DFT results

formula; symmetry; case; functional; remark; calculated band gap E_g [eV]; measured
Pb6Se5Te (10-10); P-3m1, #164; 7.5 Å slab; HSEsol; -; 1.4; -
Mo4S5Se2Te; Pm, #6; sheet, 3-layer slab; vdW-DF-cx; -; 0.6; -
monoclinic wolframite-type CuWO4; P2/c; -; HSEsol; not the ground state; 3.0; CuWO4 (phase not stated): band gap = 2.3 eV (approximate, n-type)
Nb2Ti3C5; C2/m; (100) surface, 13.3 Å film; HSE; -; 0.0; -
TlGaO2; Ima2; (010) surface, 4.0 Å film; HISS; -; 3.6; -
Co3O6Rb; -; (010) film, roughly 13 angstroms thick, using the ordered phase's crystallographic axes, outermost cobalt atoms replaced by iridium; r²SCAN; -; 0.0; -
Pd2AsTe; P-6m2; (11-20) surface, 9.9 Å film; GGA-PBEsol; -; 0.0; -
CaGa2AsPO7; R3; -; r²SCAN; -; 4.0; -
AuNa2Rb3Sb2 (11-20); R-3m, #166; 11.5 Å slab; r²SCAN+D4; -; 0.8; -
Pt2Sn (100); I4/mmm, #139; 9.8 Å slab; HSE; -; 0.0; -
S2SnSr; P2_1/m, #11; -; r²SCAN; -; 0.5; -
CoHf2Zr; Cmc2_1, #36; -; r²SCAN+rVV10; -; 0.0; -
CdGe2O5; P-1, #2; -; HSE; -; 3.6; -
Ag2LaPd5; I4/mmm, #139; -; HSE; -; 0.0; -
C3Hf6O2; C2/m, #12; -; r²SCAN+rVV10; -; 0.0; -
wurtzite mercuric sulfide; -; -; DFT-LDA; -; 0.0; HgS (hexagonal, P3121): band gap = 2.0 eV (300 K)